| crystal | symmetry | functional | result | observed |
|---|---|---|---|---|
| ordered Ge₀.₂₅Si₀.₇₅O₂ | P3₂21, No. 154 | r2SCAN | G-modulus 39 GPa; Young's modulus (Y) 90 GPa | - |
| PdAu₂ | Immm, No. 71 | r2SCAN | G-modulus 35 GPa; Young's modulus (Y) 99 GPa | - |
| CrZrO4 | I41md | r2SCAN | G-modulus 94 GPa; Young's modulus (Y) 246 GPa | - |
| MnFeRu2 | Ama2 | PBEsol | G-modulus 170 GPa; Young's modulus (Y) 412 GPa | - |
| Sr₃NiO₅ | P4/mmm, No. 123 | r2SCAN | G-modulus 55 GPa; Young's modulus (Y) 143 GPa | - |
| ordered PrB₂O₄I₀.₅Cl₀.₅ | P-1, No. 2 | r²SCAN+rVV10 | G-modulus 38 GPa | - |
| LuFe₂CrO₆ | R3, No. 146 | r2SCAN | G-modulus 79 GPa; Young's modulus (Y) 209 GPa | - |
| Be₂CON₂ | Pmn2₁, No. 31 | r2SCAN | G-modulus 110 GPa; Young's modulus (Y) 281 GPa | - |
| Cu₃MgGe₂O₈ | P4₃2₁2, No. 96 | r²SCAN+U | G-modulus 73 GPa; Young's modulus (Y) 189 GPa | - |
| MgVO2 | R-3m | r2SCAN | G-modulus 121 GPa; Young's modulus (Y) 296 GPa | - |
| Cr₃Co₇Ga₆ | P-4m2, No. 115 | r2SCAN | G-modulus 83 GPa; Young's modulus (Y) 213 GPa | - |
| Mo₂Si₂O₇ | P2₁/c, No. 14 | r²SCAN+U | G-modulus 77 GPa; Young's modulus (Y) 199 GPa | - |
| FrRbRaSrBi2 | Pmc21 | r2SCAN | G-modulus 8 GPa; Young's modulus (Y) 21 GPa | - |
| MgOs₂O₆ | Pbcn, No. 60 | r2SCAN | G-modulus 82 GPa; Young's modulus (Y) 211 GPa | - |
| NiFeVO₅ | C2/c, No. 15 | r²SCAN+U | G-modulus 64 GPa; Young's modulus (Y) 167 GPa | - |
| MgCoAlGeO6 | R-3 | r2SCAN | G-modulus 137 GPa; Young's modulus (Y) 345 GPa | - |
| rock-salt NaCl | Fm-3m | r²SCAN+rVV10 | G-modulus 18 GPa; Young's modulus (Y) 45 GPa | shear modulus 14.5 GPa (rocksalt), Young's modulus 39.96 GPa |
| Mn3Fe3Si2P | P-62m | r2SCAN | G-modulus 109 GPa; Young's modulus (Y) 272 GPa | - |
| FePd₅As | P4/mmm, No. 123 | r2SCAN | G-modulus 67 GPa; Young's modulus (Y) 178 GPa | - |
| MoBe₂C₂ | P6₃/mmc, No. 194 | r2SCAN | G-modulus 247 GPa; Young's modulus (Y) 571 GPa | - |
| Mn₃CoNi₂ | C2/m, No. 12 | r2SCAN | G-modulus 71 GPa; Young's modulus (Y) 182 GPa | - |
| Mn₉Ga₄Al₃ | P4/mmm, No. 123 | r2SCAN | G-modulus 68 GPa; Young's modulus (Y) 156 GPa | - |
| TcSiO4 | Cmmm | r2SCAN | G-modulus 149 GPa; Young's modulus (Y) 379 GPa | - |
| CrTi₂Te₂ | I4/mmm, No. 139 | r2SCAN | G-modulus 23 GPa; Young's modulus (Y) 55 GPa | - |